Calculated properties

With r²SCAN+rVV10, we obtain for a lone iridium adatom at a B step on Ir(111) whose edge has tungsten in every second site (remark: this method missed its lab check on barriers; the added element's arrangement is assumed) a hopping barrier on the upper terrace of 0.547 eV, a hopping barrier along the step's foot of 1.254 eV, a barrier for descending the step by a hop, from its upper edge of 0.309 eV, a Ehrlich-Schwoebel barrier by a hop (descent saddle less terrace saddle) of -0.918 eV, a barrier for descending the step by exchange, from its upper edge of 0.769 eV and a Ehrlich-Schwoebel barrier by exchange (descent saddle less terrace saddle) of -0.458 eV.
Calculations on a lone rhodium adatom at a B step on Rh(111) whose edge has tin in every second site with r²SCAN+rVV10 (remark: this method missed its lab check on barriers; the adatom is metastable, as it's lower once it enters or rearranges the surface; the slab's magnetism may be an artefact; the added element's arrangement is assumed) yield a hopping barrier on the upper terrace of 0.186 eV, a hopping barrier along the step's foot of 0.651 eV, a barrier for descending the step by a hop, from its upper edge of 0.785 eV, a Ehrlich-Schwoebel barrier by a hop (descent saddle less terrace saddle) of 0.793 eV, a barrier for descending the step by exchange, from its upper edge of 0.150 eV and a Ehrlich-Schwoebel barrier by exchange (descent saddle less terrace saddle) of 0.159 eV.
With RPBE, we obtain for Cu/Cu(111), single adatom at an A-type step with alternating Cu and Ag edge atoms (remark: the same calculation in r2SCAN+rVV10 missed its lab check on barriers; the added element's arrangement is assumed) a hopping barrier on the upper terrace of 0.057 eV, a hopping barrier along the step's foot of 0.249 eV, a barrier for descending the step by a hop, from its upper edge of 0.625 eV, a Ehrlich-Schwoebel barrier by a hop (descent saddle less terrace saddle) of 0.499 eV, a barrier for descending the step by exchange, from its upper edge of 0.288 eV and a Ehrlich-Schwoebel barrier by exchange (descent saddle less terrace saddle) of 0.162 eV.
With GGA-PBEsol, we obtain for Ti adatom at a close-packed Mo(110) step (remark: the same calculation in r2SCAN+rVV10 missed its lab check on barriers) a hopping barrier on the upper terrace of 0.325 eV, a hopping barrier along the step's foot of 0.469 eV, a barrier for descending the step by a hop, from its upper edge of 1.301 eV, a Ehrlich-Schwoebel barrier by a hop (descent saddle less terrace saddle) of 1.298 eV, a barrier for descending the step by exchange, from its upper edge of 0.776 eV and a Ehrlich-Schwoebel barrier by exchange (descent saddle less terrace saddle) of 0.772 eV.
Calculations on a single Ru adatom at a B step (with a triangular microfacet) of Ru(0001), with Ti in every third edge site with RPBE (remark: the same calculation in r2SCAN+rVV10 missed its lab check on barriers; the adatom is metastable, as it's lower once it enters or rearranges the surface; functionals disagree on its spin; the added element's arrangement is assumed) yield a hopping barrier on the upper terrace of 0.723 eV, a hopping barrier along the step's foot of 0.489 eV, a barrier for descending the step by a hop, from its upper edge of 0.936 eV, a Ehrlich-Schwoebel barrier by a hop (descent saddle less terrace saddle) of 0.161 eV, a barrier for descending the step by exchange, from its upper edge of 0.304 eV and a Ehrlich-Schwoebel barrier by exchange (descent saddle less terrace saddle) of -0.471 eV.